Th$_{2}$NBiO (space group I$\bar{4}$m2, tetragonal), (100) face, film thickness 4.1 Å by MACE-MPA-0 (machine-learned potential) -> surface energy σ 0.85 J/m2
Cu$_{3}$Sn (space group P6$_{3}$/mmc, hexagonal), (11$\bar{2}$0) face, film thickness 8.2 Å by DFT (LDA) (remark: doubtful: it includes the strain energy of another functional's geometry) -> surface energy σ 1.63 J/m2
Mg$_{2}$Rh$_{2}$Zn (space group P4/mbm, tetragonal), (101) face, film thickness 13.2 Å by PET-OMat-S (machine-learned potential) -> surface energy σ 1.49 J/m2
RuIr$_{2}$Co (space group P4/mmm, tetragonal), (110) face, film thickness 7.5 Å by DFT (LDA) (remark: doubtful: it includes the strain energy of another functional's geometry) -> surface energy σ 3.44 J/m2
inverse Heusler Mn2CoGa (space group F-43m), (110) surface, 4.0 Å film by N12 (remark: doubtful: it includes the strain energy of another functional's geometry) -> surface energy σ 2.55 J/m2
Y$_{2}$IrGa$_{3}$ (space group P6$_{3}$/mmc, hexagonal), (10$\bar{1}$0) face, film thickness 14.1 Å by mBEEF (remark: doubtful: it includes the strain energy of another functional's geometry) -> surface energy σ 1.15 J/m2
Co4Ni8Cu (space group C2/m), (100) surface, 7.7 Å film by EAM (force field) -> surface energy σ 2.22 J/m2
hcp gold (space group P6$_{3}$/mmc, hexagonal), (11$\bar{2}$0) face, film thickness 4.3 Å by SevenNet-0 (machine-learned potential) -> surface energy σ 0.91 J/m2; vs experimental value: Au (fcc, Fm-3m): mean surface energy = 1.4 J/m²
Y2Rh2In (space group Immm), (010) surface, 5.8 Å film by DFT-r2SCAN -> surface energy σ 1.44 J/m2
Mg$_{3}$ZnAl$_{3}$Ge$_{2}$ (space group P$\bar{6}$2m, hexagonal), (10$\bar{1}$0) face, film thickness 17.5 Å by DFT-r2SCAN -> surface energy σ 0.79 J/m2
AuAgSn$_{2}$ (space group P2$_{1}$/m, monoclinic), (001) face, film thickness 7.0 Å by DFT-r2SCAN -> surface energy σ 0.45 J/m2
CaMg$_{5}$Y$_{4}$ (space group P4/mmm, tetragonal), (101) face, film thickness 11.1 Å by PET-OMAD-S (machine-learned potential) -> surface energy σ 0.90 J/m2
InSn$_{5}$ (space group Cmmm, orthorhombic), (010) face, film thickness 7.2 Å by BEEF-vdW (remark: doubtful) -> surface energy σ 0.47 J/m2
Zr$_{2}$Nb$_{2}$Pd (space group I4/mmm, tetragonal), (101) face, film thickness 6.5 Å by MACE-MPA-0 (machine-learned potential) -> surface energy σ 1.97 J/m2
Zn2InAl2 (space group I4/mmm), (100) surface, 5.9 Å film by DFT (LDA) (remark: doubtful: it includes the strain energy of another functional's geometry) -> surface energy σ 0.98 J/m2
Sr$_{2}$MgSn (space group Fm$\bar{3}$m, cubic), (110) face, film thickness 14.2 Å by PET-MAD-S 1.6 (machine-learned potential) -> surface energy σ 0.55 J/m2
Sn2Se3 (space group Pnma), (001) surface, 7.1 Å film by DFT-HSE06 (remark: doubtful: it includes the strain energy of another functional's geometry) -> surface energy σ 0.04 J/m2
Y$_{2}$Sc$_{3}$ (space group I4/mmm, tetragonal), (110) face, film thickness 9.5 Å by DFT-r2SCAN (remark: doubtful: it includes the strain energy of another functional's geometry) -> surface energy σ 1.10 J/m2
Mo$_{4}$Cr$_{3}$ (space group I4/mmm, tetragonal), (100) face, film thickness 6.0 Å by PET-OMat-S (machine-learned potential) -> surface energy σ 2.96 J/m2
WCo$_{3}$Al$_{2}$ (space group P4/mmm, tetragonal), (110) face, film thickness 5.8 Å by DFT-r2SCAN -> surface energy σ 2.82 J/m2
Ba$_{2}$SrTaO$_{6}$ (space group C2/m, monoclinic), (010) face, film thickness 9.1 Å by HISS (remark: doubtful: it includes the strain energy of another functional's geometry) -> surface energy σ 0.98 J/m2
AuCu$_{2}$In$_{4}$ (space group C2/m, monoclinic), (100) face, film thickness 7.1 Å by PET-MAD-S 1.6 (machine-learned potential) -> surface energy σ 0.93 J/m2
SrRu2Ge2 (space group Fddd), (010) surface, 7.8 Å film by DFT-r2SCAN -> surface energy σ 1.68 J/m2
K$_{2}$Ag$_{2}$GeS$_{4}$ (space group Fddd, orthorhombic), (001) face, film thickness 5.2 Å by DFT-HSE06 -> surface energy σ 0.18 J/m2